{"formula": "ordered GaP0.5As0.5", "sg": "P21/m", "xc": "DFT (PBEsol)", "average electron effective mass [m₀]": 0.19}
{"formula": "Cu1 Na1 O16 P6", "sg": "C2/m", "xc": "N12", "average electron effective mass [m₀]": 0.74}
{"formula": "Li2 Pb1 S2 Se1", "sg": "Cmc21", "xc": "TM", "remark": "doubtful", "average electron effective mass [m₀]": 0.76}
{"formula": "cesium vanadium chloride (CsVCl6)", "sg": "F-43m", "xc": "r2SCAN meta-GGA", "remark": "doubtful", "average electron effective mass [m₀]": 2.81}
{"formula": "Cl2 Cr1 F4 La1", "sg": "I4/mmm", "xc": "PBEsol+U", "remark": "doubtful", "average electron effective mass [m₀]": 0.82}
{"formula": "indium gallium phosphide (In5GaP6)", "sg": "C2", "xc": "r2SCAN meta-GGA", "average electron effective mass [m₀]": 0.08}
{"formula": "H1 Hg1 I1", "sg": "P1", "xc": "r²SCAN+D3(BJ)", "average electron effective mass [m₀]": 0.43}
{"formula": "calcium thallium bromide (CaTlBr3)", "sg": "P21/m", "case": "freestanding sheet, N = 2 layers", "xc": "DFT-LDA", "average electron effective mass [m₀]": 0.73}